compound, space group, functional, remark, me* [m_e]
monoclinic Al4BAs3Sb2, Cm, r2SCAN meta-GGA, -, 0.29
monoclinic AgBi3O6, P2/m, PBEsol+U, doubtful, 1.80
tetragonal Rb4TaNb3N8, P-4, DFT (PBEsol), -, 0.58
CO2, P6222, DFT-LDA, -, 1.25
CdBe4S3Te2, Imm2, DFT (PBEsol), -, 0.56
tetragonal Rb2TiWN4, I-4, HSE06 hybrid DFT, -, 0.55
CaAg2C2O6, P-3, r2SCAN+rVV10, -, 0.64
tetragonal perovskite KNbO3, -, GLLB-SC, doubtful, 0.55